Calculated properties

Task: estimate the TASK result for substitutional Sn on an In site with added H near the amorphous HfO2/amorphous In2O3 interface (0.3 Å into the amorphous In2O3 from interface 1) (remark: one site in one model; a metastable level in HSE06; the glass itself may hold the carrier; the same calculation in HSE06 missed its lab check).
Answer: Et − Ev (+1/0), a-In2O3 1.80 eV